First-principles data

Q: What does HSE06 give for Cu2HgSnSSe3 in Aem2, no. 39 (remark: doubtful: it includes the strain energy of another functional's geometry)?
A: The energy per atom referenced to the Cm atomic arrangement is 39.87 meV per atom.

Task: estimate the HSE06 result for AgCuBrI in P3m1, no. 156.
Answer: formation enthalpy -0.5 eV per atom

Q: What does GGA-PBEsol give for Ca2Co3Cd in R-3m?
A: The electronic DOS in a window of about ±0.2 eV centered on the Fermi energy is 0.744 states/eV per atom, the spin polarisation of the electronic states near the Fermi level is -46.05 %, the largest single-site spin moment (m_max) is 1.295 Bohr magnetons, the orbital moment m_orb of the most strongly magnetic element is 0.087 Bohr magnetons, the G_Hill is 34.59 GPa and the aggregate Young's modulus Y (VRH) is 91.32 GPa.

Task: estimate the GGA-PBEsol result for ZrFeRh4 in F-43m, no. 216.
Answer: electronic DOS in a window of about ±0.2 eV centered on the Fermi energy 1.175 states/eV per atom, spin polarisation of the electronic states near the Fermi level -43.54 % and largest single-site spin moment (m_max) 3.176 Bohr magnetons

Task: estimate the r²SCAN result for NbMnAs in P-62m (remark: not the ground state; doubtful).
Answer: mean atomic volume 15 Å³ per atom

Q: What does rVV10 give for C14H20MnN2O10 in P-1, no. 2?
A: The total magnetic moment per atom is 0.1 μ_B/atom.

Task: estimate the EAM (force field) result for ZrAu8 in I4/mmm, no. 139.
Answer: single-crystal elastic constant C44 36.15 GPa, Hill-averaged Poisson ratio 0.432, longitudinal wave speed cL in a polycrystal 3.148 km s⁻¹, shear sound speed (polycrystalline) 1.088 km s⁻¹ and Debye temperature ΘD from the average sound velocity 140.5 K

Q: What does HSE03 give for W3Pt2Ni in P4/mmm, no. 123?
A: The electronic DOS in a window of about ±0.2 eV centered on the Fermi energy is 0.533 states/eV per atom, the G_Hill is 159.3 GPa, the aggregate Young's modulus Y (VRH) is 408.8 GPa, the single-crystal elastic constant C11 is 659.8 GPa, the single-crystal elastic constant C12 is 104.1 GPa and the single-crystal elastic constant C13 is 197.5 GPa.

Task: estimate the OFR2 result for CaCuSb2 in P4/nmm, no. 129.
Answer: mean atomic volume 23 Å³ per atom

Task: estimate the rVV10 result for CS2 (carbon disulfide) in P42/mnm, no. 136.
Answer: lowest q = 0 optical phonon frequency ν_opt (minus sign if imaginary) 54.93 1/cm

Q: What does r²SCAN give for Ti4WCu3 in P4/mmm, no. 123 (ε_biax = -1.5% in the (100) plane)?
A: The calculated Eg is 0.0 eV.

Q: What does PET-OMAD-S (machine-learned potential) give for In5BAs6 in Pm?
A: The Debye temperature ΘD from the average sound velocity is 240.7 K.

Q: What does LDA give for K2MgZrSe3S in P1 (remark: doubtful: it includes the strain energy of another functional's geometry)?
A: The energy per atom referenced to the Pm atomic arrangement is 5.390 meV per atom.

Q: What does HSE06 give for ordered Ca2Si0.5Ge0.5O4 in Cmmm, no. 65?
A: The lattice parameter along the a axis is 5.159 Å, the unit-cell edge length b is 11.69 Å, the c is 5.159 Å, the density is 4.152 g/cc and the ⟨dNN⟩ is 1.950 Å.

Q: What does SevenNet-0 (machine-learned potential) give for Cs2UO4 (cesium uranate) in I4/mmm, no. 139?
A: The mean atomic volume is 21 Å³ per atom.

Task: estimate the GGA-PBEsol result for K2MnS2 in Ibam, no. 72 (ε_[100] = +1.5%, uniaxial).
Answer: calculated Eg 0.7 eV